At the r2SCAN meta-GGA level, an In atom (bonded to 6 O; 3.22 Å from the defect) at an O vacancy holding one H (charge -1; as H on metal; the missing O was bonded to 2 In and 1 Ga; nearest metals Ga at 1.7 Å, In at 1.8 Å, In at 2.2 Å, Ga at 3.1 Å and Ga at 3.4 Å) in amorphous indium gallium zinc oxide with an atomic ratio of In:Ga:Zn = 3:2:1 (remark: such values missed their lab check, which had only other elements; a learned potential made the glass; it may ionize in a larger cell; metals trap two of the electrons, and in HSE06 such forms are almost never as stable as charge +1) shows a ¹¹⁵In NMR quadrupolar coupling parameter C_Q of -241 MHz and a η (EFG) of 0.39.
According to rev-vdW-DF2, the reaction SiH3CH3* → CH3* + SiH3* on Si-terminated Mo3Si(110) precovered with 3.0 CO per nm² (surface cell area 1.35 nm²) (remark: this method missed its lab check on clean surfaces' barriers) has a barrier height from the adsorbed reactant to the transition state of 0.87 eV, a reverse E_a relative to isolated adsorbed products of 0.78 eV, a transition-state energy referenced to the vapor-phase reactant of -0.53 eV and a ΔE_a,app (covered − clean), with gas-phase reference states of 0.01 eV.
At the r2SCAN meta-GGA level, a vanadium-for-Zn substitution in zincite (zinc monoxide) (spin state with total moment 0 μB for defect charge +3 and 1 μB for defect charge +2) (remark: such values missed their lab check) shows a Franck–Condon relaxation energy in charge state +3 after a vertical transition from charge state +2 of 0.85 eV, a S (q = +3, from the q = +2 geometry) of 20, an effective phonon energy at charge +3, +3/+2 configuration coordinate of 37 meV and an effective phonon energy at charge +2, +3/+2 configuration coordinate of 38 meV.
According to rev-vdW-DF2//r2SCAN+rVV10, the reaction HCl(g) → HCl(surface, split or whole) on α-cristobalite SiO2(101) in reconstructed form, with surface NH2, after adsorption of 4.9 HCl per nm² (1.63 nm² surface cell) (remark: not checked against measurements; the surface is metastable, as it has a lower form) has an average ΔE of reaction over the coverage range from zero to the present coverage of -0.96 eV and a ΔE_r averaged over the coverage interval starting at 3.7 nm⁻² and ending at this coverage of -1.01 eV.
According to HSE06 on r2SCAN+rVV10 geometries, antipolar orthorhombic Pbca HfO2 with a titanium cation fraction of 12.5% (in-plane cell vectors of the polar phase's (001) plane scaled by -2% biaxial strain, own orientation of lowest energy, one special quasi-random Hf28Ti4O64 cell) (remark: not checked against measurements) has an energy relative to the polar orthorhombic Pca2_1 film of -42.7 meV per formula unit.
According to HSE06-D3(BJ)//r2SCAN+rVV10 with a CCSD(T) cluster correction, the reaction Si-H* + BMe3 → Si-BMe2* + CH4 (ligand exchange on a hydrogen-ended surface) on H/Si(100)-(2×1) with one H at each end of every dimer (1.18 nm² supercell) (remark: not checked against measurements) has an adsorption energy prior to reaction (negative values indicate binding) of -0.34 eV, an energy of the separated products relative to the separated reactants of -0.23 eV, a relative energy of the adsorbed product state before desorption (separated reactants = 0) of -0.38 eV and an energy of desorption of the volatile reaction product of 0.15 eV.
According to HISS + one-dimensional multiphonon theory with HSE06 coupling, N on O's site in HfO2 [Pca21] (on the O site with 3 Hf neighbours at a mean 2.10 Å, net spin 0 μB at charge +3 and 1 μB at charge +2) (remark: it has rearranged away from the named sites; a lower electronic state was found; the carrier changes its orbital on the way; one vibration describes it poorly; such values missed their lab check badly, and real capture can be far faster) has a hole capture cross-section σ_p at 300 K via direct multiphonon emission, defect charge q = +2 before capture of 5.1e-20 cm².
At the B3LYP-D4/C-PCM level, the first intermediate (IM1) of the aqueous ScCl2(H2O)-OSc(OH)2(H2O) + H3PO4 reaction (Sc–O cleavage, Sc2O3 cluster model) (3 further explicit waters, etchant at 1 mol/L, a path on which the metal first binds the new group; at this point: with the bond whole and a new group other than water on the metal) shows a Sc–O distance to the leaving group of 2.066 Å.
According to r2SCAN+rVV10, perovskite-type SrHfO3 with 2 Gd and 1 vacancy, both on the Sr sublattice, per 8 formula units (most stable configuration found, stress-free, Pm symmetry) (remark: not checked against measurements) has an ECoN(Gd) of 7.8, a maximum Gd displacement from the ideal position of 0.38 Å, a mean hafnium–ligand distance of 2.077 Å, a shortest bond distance involving hafnium of 2.015 Å, an ECoN(Hf) of 6 and a maximum Hf displacement from the ideal position of 0.09 Å.
According to RPBE, GeTe [R3m] (polar rhombohedral structure, in tension along [2-1-10], other stresses relaxed) (remark: past the first instability in r2SCAN) has a Cauchy stress at 20% tensile strain of 6.58 GPa, a Cauchy stress at 22.5% tensile strain of 6.49 GPa and a Cauchy stress at 25% tensile strain of 5.72 GPa.
According to HSE06 (partly with r2SCAN force constants) + T-matrix and Boltzmann transport, a C-for-In substitution (C_{In}) in wurtzite indium mononitride (q = +1, C relaxed off-site, no electron–phonon scattering, defect density 1e20 cm⁻³, isotropic average) (remark: the same calculation in r2SCAN missed its lab check on dopants that give free carriers; the defect's scattering is probably a little low; from a small supercell, whose images affect the defect strongly; rough, as an atom is too loosely held to be harmonic) has a lattice thermal conductivity κ_L at 300 K including only the force-constant perturbation of the defect of 21.0 W m-1 K-1.
According to DFT (PBEsol), the band of the symmetric C-H stretch of CH3 bonded to N (one mode per cell) at the reacting site after the step SiMe3(NMe2) → SiMe3* + NMe2* on adsorbate-free β-Si3N4(0001) surface (cell area 1.5 nm²) (remark: the product may have lower forms) has a ⟨d⟩ of the stretching bonds of 1.109 Å.
At the HSE06 hybrid DFT level, the carbon interstitial (C_i) in the vicinity of the Al2O3–4H-SiC(0001) interface (2.8 Å into the amorphous Al2O3 from interface 1, the Si face, (0001), of 4H-SiC against Al2O3, bonded to 1 Al + 2 O at charge +2, bonded to 2 Al + 1 H + 1 O at charge -2) (remark: one site in one model; its rebonding leaves an atom further out short of a bond; the defect moves or rebonds away from this site; this method missed its lab check) shows an effective electron correlation energy, U_eff, of the defect in charge state 0 of 0.92 eV and an effective electron correlation energy, U_eff, of the defect in charge state -1 of 0.79 eV.
According to HSE06 on r2SCAN geometries, an O atom (bonded to 4 Zn; 2.54 Å from the defect) at an O vacancy (charge +2; the missing O was bonded to 2 In and 2 Zn; nearest metals Zn at 2.0 Å, In at 2.4 Å, Zn at 2.6 Å, In at 2.9 Å and Zn at 3.3 Å) in a-In-Zn-O (cation ratio In:Zn = 1:5) (remark: such values missed their lab check; a learned potential made the glass) has a C_Q(¹⁷O) of 2.21 MHz.
At the r2SCAN meta-GGA level, a Zn atom (bonded to 4 O; 3.50 Å from the defect) at an O vacancy holding two H (charge +2; as one H on metal and a hydroxyl; the missing O was bonded to 3 In; nearest metals In at 2.1 Å, In at 2.1 Å, In at 2.2 Å, In at 3.0 Å and In at 3.5 Å) in amorphous indium gallium zinc oxide with an atomic ratio of In:Ga:Zn = 4:1:1 (remark: such values missed their lab check; a learned potential made the glass; the structure isn't a minimum in HSE06) shows a ⁶⁷Zn NMR quadrupolar coupling parameter C_Q of -23.7 MHz and a η (EFG) of 0.48.
According to rev-vdW-DF2, an ordered monolayer of the thiol C18H38S (R-SH → RS* + ½ H2, R = octadecyl) on clean copper (110) surface (molecular coverage 3.72 nm⁻², 1 per periodic cell) (remark: this kind of calculation missed its lab check; without the metal adatoms that real thiolates bind; such tilts were far too large) has an inclination of the molecular tails to the surface normal of 48 °.
At the r2SCAN+rVV10//rev-vdW-DF2 level, the surface reaction HCOOH(ads) → HCOO(ads) + H(ads) on Ru(10-15) precovered with 1.8 ethylcyclopentadienyl groups per nm² (surface cell area 1.69 nm²) (remark: the same calculation in rev-vdW-DF2 missed its lab check on clean surfaces' barriers; the clean surface's cell may differ in width) shows a ΔE_a,app (covered − clean), with gas-phase reference states of 0.00 eV.
At the HSE06 hybrid DFT level, V_O near the Al2O3/GaAs(001) interface (Ga-terminated GaAs) (5.9 Å into the amorphous Al2O3 from interface 2, the lower cation-terminated (001) face of GaAs against Al2O3, at a site bonded to 3 Al) (remark: one site in one model; includes a wider rearrangement of the stack; a lower structure may be missing; this method missed its lab check) shows an effective electron correlation energy, U_eff, of the defect in charge state +1 of -1.40 eV.
According to optB88-vdW//rev-vdW-DF2, the formation of Ir(CH2CHCH2)(CO)2* and CO* from Ir(CH2CHCH2)(CO)3* on iridium (111) precovered with CH2CHCH2 at an areal density of 3.1 × 10¹⁴ cm⁻² (surface cell area 1.61 nm²) (remark: the same calculation in rev-vdW-DF2 missed its lab check on clean surfaces' barriers; the clean surface's value is doubtful; it binds differently on the clean surface) has a ΔE_a,app (covered − clean), with gas-phase reference states of 1.05 eV.
According to RPBE ΔSCF on r2SCAN+rVV10 geometries, a C atom (bonded to 3 H and Si; one of 3 alike) of intact adsorbed SiMe3(NMe2) on bare Pt(111) (coverage 0.94 per nm²) (remark: its lab check passed, but had no case like this) has a C 1s binding energy (referenced to the Fermi level, calibrated to one measured line) of 283.68 eV.
According to r2SCAN+rVV10//rev-vdW-DF2, the reaction IrF* → Ir* + F* on Al/Ir-terminated IrAl(110) precovered with 15.6 Al per nm² (1.02 nm² cell) (remark: the same calculation in rev-vdW-DF2 missed its lab check on clean surfaces' barriers; no saddle, as the path falls straight to the products) has an activation energy along the proposed path, from the adsorbed reactant of 0.24 eV.
At the r2SCAN meta-GGA level, an O atom (bonded to 2 In, 1 Ga and 1 Zn; 3.38 Å from the defect) at an O vacancy with one H 2.1 Å away (charge -1; as H on metal; the missing O was bonded to 1 In and 3 Zn; the metals nearest to the vacant site are Zn at 1.6 Å, Zn at 1.9 Å, In at 2.0 Å, Zn at 2.7 Å and Zn at 3.3 Å) in amorphous indium gallium zinc oxide with an atomic ratio of In:Ga:Zn = 3:1:1 (remark: not checked against measurements; a learned potential made the glass; it may ionize in a larger cell; metals trap two of the electrons, and in HSE06 such forms are almost never as stable as charge +1; without the cell's charged background, about 0.2 eV higher per unit of positive charge; with the core hole its sign may differ) shows an initial-state O 1s core-level binding energy shift relative to the O average in the defect-free film of 0.38 eV and an initial-state ΔBE(O 1s) vs. the same atom without the defect of -0.01 eV.
According to r2SCAN meta-GGA, a Ga atom (bonded to 4 O; 3.00 Å from the defect) at an O vacancy with one H 3.2 Å away (charge -1; as H on metal; the missing O was bonded to 3 Ga; the metals nearest to the vacant site are Ga at 1.6 Å, In at 1.8 Å, Ga at 2.1 Å, Ga at 3.1 Å and Ga at 3.4 Å) in a-In-Ga-O (cation ratio In:Ga = 1:5) (remark: such values missed their lab check; a learned potential made the glass; metals trap two of the electrons, and in HSE06 such forms are almost never as stable as charge +1) has a C_Q (e²qQ/h) of ⁷¹Ga of -19.6 MHz and a η (EFG) of 0.37.
At the transition-state theory on HSE06-D3(BJ)//r2SCAN+rVV10 level, the etch step (*Ge)SiH2(OH) + HF(g) + H2O(g) → *GeH + H2O(g) + SiH2F(OH)(g) (HF breaking the last Si-Ge back bond, with H2O as the proton's relay) on slab of Ge(111) whose top-layer atoms are each capped with one H (1.25 nm² surface cell) (remark: r2SCAN+rVV10 missed its lab check on barriers) shows a log₁₀ of the surface reaction rate constant k (s⁻¹) from the adsorbed state at 25 °C of -8.2, a log₁₀ of the surface reaction rate constant k (s⁻¹) from the adsorbed state at 250 °C of -0.4 and a log₁₀ of the surface reaction rate constant k (s⁻¹) from the adsorbed state at 600 °C of 3.7.
According to r2SCAN meta-GGA, Cr at the coincidence interface of Rh(111) with β-Si3N4(0001) (one solute atom per 1.56 nm², matched at 25:3 surface cells, rotated by 30°, Si3N4 strained by 2% and 2%) (remark: not checked against measurements; an idealized interface, with no sites tried inside the Si3N4; the host has moments that may be an artifact; the fracture surfaces are metastable; includes a transfer of charge that parted faces wouldn't have) has a ΔE_seg^s, bulk Rh substitutional site → Si3N4 fracture surface (negative if segregation is favored) of 0.32 eV.
According to ωB97X-D3(BJ), gaseous Cu(nacnac)(OH2) (name: aqua(N,N'-dimethyl-2,4-pentanediiminato)copper) has a Hirshfeld charge on Cu of 0.28 e, a Hirshfeld charge on the N,N'-dimethyl-2,4-pentanediiminato ligand of -0.41 e and a Hirshfeld group charge of the coordinated H₂O of 0.14 e.
According to r2SCAN meta-GGA, C at an interstitial site (C_{i}) in monoclinic zirconium(IV) oxide (total magnetization (μB): 1 for q = +3, 0 for q = +2, metastable minimum for q = +2) (remark: one charge is never the lowest (negative U); the host also self-traps holes; such barriers missed their lab check, and real ones can be far lower) has a non-radiative hole-capture barrier by Marcus theory, starting from charge state +2 of 0.00 eV.
At the DFT (PBEsol) level, layered hexagonal (held flat) AlN with Mg on 25% of the cation sites and Zr on 25% of the cation sites, with the dopants confined to every second basal plane (Al24Mg12Zr12N48 periodic cell, no epitaxial constraint, relaxed lattice) (remark: not checked against measurements) shows a ΔE vs. wurtzite (B4) of 42.6 meV per formula unit.
According to r2SCAN meta-GGA, a N vacancy defect (Vac_{N}) in h-boron nitride [P63/mmc, No. 194] (spin state with total moment 1 μB for defect charge 0 and 0 μB for defect charge -1) (remark: such values missed their lab check) has a PL band width W(0 K) for hole capture by the -1 state of 0.53 eV.
According to one-shot HSE06 on r2SCAN+rVV10 orbitals and geometries, an unsupported 5-cation-layer Hf0.5Zr0.5O2 (-111) slab cleaved from the monoclinic P21/c phase (alternating Hf and Zr planes, 5 H2O adsorbed per 44 Å² cell on each surface) (remark: not checked against measurements; some molecules are loosely bound and turn easily; sensitive to the arrangement of H) has an IE shift vs. bare film (from bulk E_v, avg. of both faces) of -1.46 eV.
According to r2SCAN+rVV10, the reaction Si-N + HCl → Si-Cl + H-N of one molecule with one Si-N bond in a-Si2N2O (at one 1.87 Å bond picked for a low product, with the attacked Si bonded to 1 O and 3 N, and the leaving N to 3 Si at angles of 89° and 153° to the bond, at the transition state) (remark: a learned potential made the glass) has a net charge on the attacked Si by Bader partitioning of 3.04 e, a Bader charge q(N) of the leaving atom of -2.14 e, an AIM charge on the chlorine atom from the reactant molecule of -0.52 e and a partial charge (Bader) on the transferred H of 0.38 e.
At the transition-state theory on PBEsol with r2SCAN+rVV10's prefactor level, one Au adatom at the triangular-microfaceted B step of the Al(111) surface (remark: the same calculation in r2SCAN+rVV10 missed its lab check on barriers; the prefactor is assumed, and may be tenfold off; only a scale, as the barrier is under 3 kT) shows a rate constant k(25 °C) per path for descent of the step by the exchange mechanism of 2.9e+11 s⁻¹, a rate constant k(100 °C) per path for descent of the step by the exchange mechanism of 3.9e+11 s⁻¹, a rate constant k(250 °C) per path for descent of the step by the exchange mechanism of 5.7e+11 s⁻¹ and a rate constant k(400 °C) per path for descent of the step by the exchange mechanism of 7e+11 s⁻¹.